Computed values

YPd₂Al (P6₃/mmc, hexagonal), +2% biaxial strain parallel to (0001), zero out-of-plane strain
functional: PBEsol+DMFT
largest lasting moment of a d shell in the paramagnet: 0.009 μB
largest instantaneous moment of a d shell: 0.714 μB
mass enhancement of the quasiparticles: 1.006

CrAu₂Ni (I4̄m2, tetragonal)
functional: PBEsol+DMFT
largest lasting moment of a d shell in the paramagnet: 4.134 μB
largest instantaneous moment of a d shell: 4.252 μB

CrRh₄CoAl₂ (P4/mmm, tetragonal)
functional: PBEsol+DMFT
largest lasting moment of a d shell in the paramagnet: 2.927 μB
largest instantaneous moment of a d shell: 3.272 μB

Ta₄TiNbFe₂ (P4/mmm, tetragonal)
functional: PBEsol+DMFT
largest lasting moment of a d shell in the paramagnet: 0.410 μB
largest instantaneous moment of a d shell: 1.778 μB
mass enhancement of the quasiparticles: 1.398

Co₄Ga₃Ge (P4/mmm, tetragonal), P = 10 GPa
functional: PBEsol+DMFT
largest lasting moment of a d shell in the paramagnet: 0.286 μB
largest instantaneous moment of a d shell: 1.353 μB
mass enhancement of the quasiparticles: 1.519

MnCdGe2As4 (I-4)
functional: PBEsol+DMFT
largest lasting moment of a d shell in the paramagnet: 4.235 μB
largest instantaneous moment of a d shell: 4.299 μB

TiNb₂Al (P4₂/mmc, tetragonal), lattice parameters set to TiNb₂Sn values
functional: PBEsol+DMFT
largest lasting moment of a d shell in the paramagnet: 0.317 μB
largest instantaneous moment of a d shell: 1.765 μB
mass enhancement of the quasiparticles: 1.204

α-MoB2 (P6/mmm), -0.5% uniaxial strain along [1-100]
functional: PBEsol+DMFT
largest lasting moment of a d shell in the paramagnet: 0.154 μB
largest instantaneous moment of a d shell: 1.744 μB
mass enhancement of the quasiparticles: 1.136

TiRhAuSn (F4̄3m, cubic)
functional: PBEsol+DMFT
largest lasting moment of a d shell in the paramagnet: 0.195 μB
largest instantaneous moment of a d shell: 1.609 μB
mass enhancement of the quasiparticles: 1.193

Ti2Cu3 (P4/nmm), +3.38% shear strain between [100] and [001]
functional: PBEsol+DMFT
largest lasting moment of a d shell in the paramagnet: 0.349 μB
largest instantaneous moment of a d shell: 1.697 μB
mass enhancement of the quasiparticles: 1.374

Co₅NiSe₈ (F4̄3m, cubic)
functional: PBEsol+DMFT
largest lasting moment of a d shell in the paramagnet: 0.505 μB
largest instantaneous moment of a d shell: 1.567 μB
mass enhancement of the quasiparticles: 1.468

TaNb (P4/mmm)
functional: PBEsol+DMFT
largest lasting moment of a d shell in the paramagnet: 0.148 μB
largest instantaneous moment of a d shell: 1.736 μB
mass enhancement of the quasiparticles: 1.060

ZrNbTi₂V₂Ru₂ (P4̄m2, tetragonal)
functional: PBEsol+DMFT
largest lasting moment of a d shell in the paramagnet: 1.540 μB
largest instantaneous moment of a d shell: 2.350 μB
mass enhancement of the quasiparticles: 2.321

LT-TiPtGe
functional: PBEsol+DMFT
largest lasting moment of a d shell in the paramagnet: 0.068 μB
largest instantaneous moment of a d shell: 1.573 μB

KMnVF₆ (P312, trigonal), (0001) plane strained biaxially by -1%
functional: PBEsol+DMFT
largest lasting moment of a d shell in the paramagnet: 4.917 μB
largest instantaneous moment of a d shell: 4.925 μB

CoAg (P3m1, trigonal), lattice parameters set to CoCu values
functional: PBEsol+DMFT
largest lasting moment of a d shell in the paramagnet: 0.582 μB
largest instantaneous moment of a d shell: 1.521 μB
mass enhancement of the quasiparticles: 1.832

Ni4AgSe8 (F-43m)
functional: PBEsol+DMFT
largest lasting moment of a d shell in the paramagnet: 0.115 μB
largest instantaneous moment of a d shell: 1.098 μB
mass enhancement of the quasiparticles: 1.149

Co₅Cu (P6̄m2, hexagonal)
functional: PBEsol+DMFT
largest lasting moment of a d shell in the paramagnet: 0.749 μB
largest instantaneous moment of a d shell: 1.598 μB
mass enhancement of the quasiparticles: 2.036

Sr2NbN3 (C2/c)
functional: PBEsol+DMFT
largest lasting moment of a d shell in the paramagnet: 0.041 μB
largest instantaneous moment of a d shell: 1.573 μB

VRhCoPd (Pmmm, orthorhombic)
functional: PBEsol+DMFT
largest lasting moment of a d shell in the paramagnet: 0.563 μB
largest instantaneous moment of a d shell: 1.907 μB
mass enhancement of the quasiparticles: 1.681

VAu (P4/mmm, tetragonal)
functional: PBEsol+DMFT
largest lasting moment of a d shell in the paramagnet: 1.136 μB
largest instantaneous moment of a d shell: 2.271 μB
mass enhancement of the quasiparticles: 2.073

IrPtCo₆Si₄ (Pm, monoclinic), (001) plane strained biaxially by -0.5%
functional: PBEsol+DMFT
largest lasting moment of a d shell in the paramagnet: 0.363 μB
largest instantaneous moment of a d shell: 1.416 μB
mass enhancement of the quasiparticles: 1.534

Mn₂Zr₂CGe₂ (I4/mmm, tetragonal)
functional: PBEsol+DMFT
largest lasting moment of a d shell in the paramagnet: 1.081 μB
largest instantaneous moment of a d shell: 2.159 μB
mass enhancement of the quasiparticles: 2.440

WCoNi₂ (I4/mmm, tetragonal)
functional: PBEsol+DMFT
largest lasting moment of a d shell in the paramagnet: 0.168 μB
largest instantaneous moment of a d shell: 1.446 μB
mass enhancement of the quasiparticles: 1.274